Calculated properties

Ca$_2$Pd$_3$ZnSi$_4$ (space group P$\bar{4}$m2, tetragonal) | r2SCAN | reflectance at 450 nm 45 % | reflectance at 550 nm 59 % | reflectance at 633 nm 65 % | reflectance at 650 nm 67 %
CaCuIn$_3$ (space group I4mm, tetragonal) | r2SCAN | real part ε$_1$ of the complex permittivity for 633 nm light -5.3 | optical dielectric constant (imaginary part, 633 nm) 26
Na$_2$ZnRh$_2$O$_6$ (space group C2/m, monoclinic) | r2SCAN | electron effective mass along [010] 4.0 m₀ | effective mass of electrons at an angle of 3° to the crystallographic a axis 5.4 m₀ | effective mass of electrons at an angle of 3° to the normal of the ab plane 7.0 m₀
Y$_4$Ga$_2$Ge$_5$ (space group P2/m, monoclinic) | r2SCAN | mean Y Bader volume 16.4 Å³ | mean Ga Bader volume 21.4 Å³ | mean Ge Bader volume 25.0 Å³
EuRe$_2$O$_8$ (space group P$\bar{3}$m1, trigonal) | r2SCAN+rVV10 | μ_0M_s 0.47 T
Hf$_2$Ag$_3$In$_2$ (space group C2/m, monoclinic) | r2SCAN | total DOS at the Fermi energy calculated with SOC 0.55 per eV per atom
CuAuS (space group Cmcm, orthorhombic) | r2SCAN | magnitude of the S quadrupole coupling constant 8.16 MHz | highest ν$_{NQR}$(S) 4.29 MHz
HfPdAl (space group P$\bar{6}$2c, hexagonal) | r2SCAN | formation energy per atom -0.8 eV/atom
PdAgSn (space group P4/nmm, tetragonal) | r2SCAN | real part ε$_1$ of the complex permittivity for 633 nm light -8.5 | optical dielectric constant (imaginary part, 633 nm) 11
K$_3$PdHS$_2$O$_6$Cl$_2$ (space group Cmc2$_1$, orthorhombic) | r2SCAN | principal EFG component V$_{zz}$ at the H site 0.56 ×10²¹ V/m² | (V$_{xx}$ − V$_{yy}$)/V$_{zz}$ at the H site 0.93 | magnitude of the H quadrupole coupling constant 0.039 MHz | highest ν$_{NQR}$(H) 0.038 MHz | principal EFG component V$_{zz}$ at the S site -8.83 ×10²¹ V/m² | (V$_{xx}$ − V$_{yy}$)/V$_{zz}$ at the S site 0.43
ZrNbMn$_2$ (space group P4/mmm, tetragonal) | r2SCAN | density of states at the Fermi energy 0.91 per eV per atom
Mo2SiP (space group Imm2) | r2SCAN | first-neighbor distance r(Mo–P) 2.45 angstrom | first-neighbor distance r(Mo–Si) 2.48 angstrom
C$_{18}$H$_{16}$BNO$_4$ (space group Cc, monoclinic) | r2SCAN | r2SCAN band gap without spin-orbit coupling 2.31 eV
PrMo$_2$SbO$_9$ (space group C2/c, monoclinic) | HSE06 (remark: 4f levels left out) | theoretical E$_g$^dir 4.34 eV | theoretical E$_g$ (with SOC) 4.29 eV | theoretical minimum vertical band gap in the presence of SOC 4.33 eV
AgInSe$_2$ (space group R3m, rhombohedral) | r2SCAN+rVV10 | incompressibility 50 GPa; vs lab value: AgInSe2 (chalcopyrite, I-42d): bulk modulus 42 GPa
Ca2MgAg3Ga4 (space group P-4m2) | r2SCAN | formation energy per atom -0.3 eV/atom
MgCdO$_2$ (space group I$\bar{4}$2d, tetragonal) | r2SCAN | energy separation ΔE to the next valence band 0.09 eV
Bi2ZnMnO6 (space group R3) | r2SCAN+U | formation energy per atom -1.6 eV/atom
AgCSO3F3 (space group R-3) | r2SCAN+rVV10 | in-plane electron effective mass m*$_{ab}$ 0.81 m₀ | m$_e$* along c 47 m₀
InHfTe2 (space group R3m) | r2SCAN+rVV10 | reflectance at 450 nm 35 % | reflectance at 550 nm 34 % | reflectance at 633 nm 44 % | reflectance at 650 nm 46 %
Ca$_2$CrTaO$_6$ (space group I4/m, tetragonal) | r2SCAN+U | first-neighbor distance r(Cr–O) 1.96 angstrom | first-neighbor distance r(Ta–O) 1.97 angstrom | first-neighbor distance r(Ca–O) 2.44 angstrom
PdCrF$_6$ (space group R$\bar{3}$, rhombohedral) | r2SCAN+U | linear pressure coefficient of E$_g$ -1.4 meV/GPa | theoretical volumetric deformation potential of the energy gap 0.07 eV | theoretical hydrostatic deformation potential of the lowest direct gap (dE/d ln V) -0.08 eV | d(log moment)/d(log volume) 0.02 | B 48.0 GPa
Co$_3$MnTe$_4$ (space group P$\bar{4}$3m, cubic) | r2SCAN | first-neighbor distance r(Co–Te) 2.61 angstrom | first-neighbor distance r(Mn–Te) 2.67 angstrom
C$_5$H$_5$AgClN$_3$O$_3$ (space group P2$_1$2$_1$2, orthorhombic) | HSE06 | theoretical E$_g$^dir 3.75 eV | theoretical E$_g$ (with SOC) 3.70 eV
Cs2SnF6 (space group P-3m1) | HSE06 | theoretical bandgap 8.1 eV
PbGa$_2$Br$_8$ (space group C2/m, monoclinic) | r2SCAN+rVV10 | formation energy per atom -0.9 eV/atom
Ca2CoPtO6 (space group P-1) | r2SCAN+U | Co-projected spin moment magnitude from a calculation with spin-orbit coupling 2.90 Bohr magnetons | Pt-projected spin moment magnitude from a calculation with spin-orbit coupling 0.07 Bohr magnetons | O-projected spin moment magnitude from a calculation with spin-orbit coupling 0.08 Bohr magnetons
Ba$_2$Pd(PO$_4$)$_2$ (space group C2/m, monoclinic) | r2SCAN | average electron effective mass 2.50 m₀
Zr3Al (space group Pm-3m) | r2SCAN | first-neighbor distance r(Zr–Al) 3.09 angstrom | Zr–Zr nearest-neighbor distance 3.09 angstrom
RbNaGeO$_3$ (space group Pna2$_1$, orthorhombic) | r2SCAN | hull distance 0.0 meV/atom | E$_{coh}$ 4.30 eV/atom | theoretical density 4.13 g/cm³
Rh$_6$InGa$_5$ (space group Cmmm, orthorhombic) | r2SCAN | density of states at the Fermi energy 0.37 per eV per atom
Sn$_3$AsTeS (space group P2$_1$/m, monoclinic) | r2SCAN+rVV10 | principal EFG component V$_{zz}$ at the As site -8.57 ×10²¹ V/m² | (V$_{xx}$ − V$_{yy}$)/V$_{zz}$ at the As site 0.17 | magnitude of the As quadrupole coupling constant 64.4 MHz | highest ν$_{NQR}$(As) 32.4 MHz | principal EFG component V$_{zz}$ at the Te site 10.5 ×10²¹ V/m² | (V$_{xx}$ − V$_{yy}$)/V$_{zz}$ at the Te site 0.94